Calculated properties

With DFT-PBEsol, we obtain for a (101) superlattice of rutile TiO2 and SiO2 (3 and 1 cation planes in turn, stress-free, space group P21/c, the ideal rutile cell's axes, single domain at 0 K and fixed strain) (remark: the same calculation in r2SCAN+rVV10 missed its lab check; undoped rutile TiO2 comes out much too soft) a minimum eigenvalue of the total (electronic + ionic) dielectric tensor of 98.6, a middle eigenvalue of the static dielectric tensor of 126 and a largest eigenvalue of the static dielectric tensor of 149.

With r2SCAN+rVV10, we obtain for a free-standing (011) film of 5 cation layers cut from polar orthorhombic (Pmn21) HfO2 (indexed on a 3.4 × 5.1 × 3.8 Å cell, with 2 × (O replaced by 2 F) on each face per 43 Å² cell, faces named by its polarization as cut) (remark: not checked against measurements; the film left that phase as it relaxed, and what it became depends on the search) an average Bader charge per cation in cation layer 1 from the P+ surface of 2.69 e, an average Bader charge per cation in cation layer 2 from the P+ surface of 2.66 e, an average Bader charge per cation in cation layer 3 from the P+ surface of 2.66 e, an average Bader charge per cation in cation layer 4 from the P+ surface of 2.66 e and an average Bader charge per cation in cation layer 5 from the P+ surface of 2.69 e.

Calculations on an O atom (bonded to 1 Ga and 2 Zn; to 1 Ga and 3 Zn without the defect; 3.21 Å from the defect) at an O vacancy (charge +2; the missing O was bonded to 3 Ga; nearest metals Ga at 2.2 Å, Ga at 2.3 Å, Ga at 2.4 Å, Ga at 2.9 Å and Ga at 3.3 Å) in Ga-Zn-O in the amorphous phase (Ga:Zn at. ratio 5:1) with HSE06 on r2SCAN geometries (remark: such values missed their lab check; a learned potential made the glass) yield an oxygen-17 quadrupolar coupling C_Q of -4.24 MHz.

Calculations on the reaction Mg* + F* + Hdmae(g) → Mg(dmae)* + HF(g) (dmae = 2-dimethylaminoethoxide) at a top Mg atom (originally bonded to 5 F) on (110) surface of MgF2 (1.58 nm² cell) with rev-vdW-DF2//r2SCAN+rVV10 (remark: not checked against measurements) yield a ligand-uptake reaction energy of -0.41 eV.

With LAK on r2SCAN geometries, we obtain for Be-doped SiGe (F-43m, 7.3×10²⁰ cm⁻³, 3.12% of Ge sites substituted) (ordered alloy, periodic array of neutral dopants, at the undoped r2SCAN lattice, no spin-orbit coupling) (remark: not checked against measurements) a doped-to-undoped band velocity ratio at the Fermi surface, corrected for supercell band folding of 0.98, a spectral weight retained by the unfolded band at EF of 84 %, a Be-derived fraction of the band at the Fermi level EF of 5.3 % and a contribution of the replaced host atom to the band at the Fermi surface before doping of 1.8 %.

With TASK on r2SCAN geometries, we obtain for Zn2SnO4 (P4122) with 12.5% of the Zn sites occupied by Ti (3.1×10²¹ cm⁻³) (periodic array of neutral dopants, site beside 6 O, at the undoped r2SCAN lattice, no spin-orbit coupling) (remark: not checked against measurements; one dopant per cell can't show mixed charge states; dopant states pin the Fermi level, so the carrier count is an estimate) a number of free electrons per dopant atom of 0.70.

Calculations on H_O in a-InGaZnO4 (cooling rate 270 K/ps) (Fermi level at the conduction band minimum, against ½O2 and ½H2) with DD-PBE0 (remark: a learned potential made the glass; not checked against measurements; some of its traps are shallow in r2SCAN, and may ionise in a larger cell; at some sites another trap is over 1 eV lower) yield a standard deviation of the formation energy over sites, charge state -1 of 0.58 eV.

With rev-vdW-DF2, we obtain for a heterobilayer of SnSSe over ZrS2, stacked AbC BaC, with atomic planes S, Sn, Se from the bottom up in the upper layer (sites lettered from the bottom, anions in capitals, strained to a common lattice) (remark: not checked against measurements; sensitive to the choice of valence shells) an E − E(AbC AcB) of 10.79 meV per unit cell and a spacing of the atomic planes bounding the van der Waals gap of 2.994 angstrom.

Calculations on gaseous C2F5Cl (name: chloropentafluoroethane) with G0W0@ωB97X-D3(BJ)//ωB97X-D3(BJ) yield a binding energy of occupied level 1, counted from the highest, with levels of like energy grouped of 13.1 eV, a binding energy of occupied level 2, counted from the highest, with levels of like energy grouped of 14.2 eV, a binding energy of occupied level 3, counted from the highest, with levels of like energy grouped of 16.1 eV, a binding energy of occupied level 4, counted from the highest, with levels of like energy grouped of 16.1 eV, a binding energy of occupied level 5, counted from the highest, with levels of like energy grouped of 16.7 eV and a binding energy of occupied level 6, counted from the highest, with levels of like energy grouped of 17.2 eV.

With r2SCAN-D4/SMD//B3LYP-D4, we obtain for the aqueous cleavage of the Si-O bond of Si(OH)F2-OSi(OH)3 (a cluster model of SiO2) by two HF (3 further explicit waters, etchant at 1 mol/L, its parts already together, an alternative to the lowest path found, associative path) (remark: this method missed its lab check) a maximum Gibbs energy rise from the reactants or any minimum to a later transition state at 25 °C of 28.9 kJ mol⁻¹.

With PBEsol on HSE06 geometries, we obtain for an O vacancy with 2 N in place of 2 O beside it (charge 0; 0.6 Å into the amorphous InGaZnO4 from the interface; nearest its centre are In at 1.5 Å, N at 1.8 Å and N at 1.8 Å) in a stack of a-Al2O3 on a-InGaZnO4 (remark: atoms' shifts narrowly missed their lab check; one small model of the interface; includes a wider rearrangement of the stack) an initial-state O 1s binding energy shift due to the defect, for a single atom 4.9 Å from the defect centre of 0.37 eV.

With r2SCAN+rVV10//rev-vdW-DF2, we obtain for solid FeNi2(acac)3(hfac)4 (molecular crystal, space group P21, 2 formula units per primitive cell, an ordered model of a disordered crystal) (remark: the same calculation in rev-vdW-DF2 missed its lab check on differences between like compounds) a magnitude of the static lattice energy (vibrations neglected) of 226.1 kJ mol⁻¹ and an enthalpy of sublimation at 298 K, estimated as the static sublimation energy minus 2RT of 221.2 kJ mol⁻¹.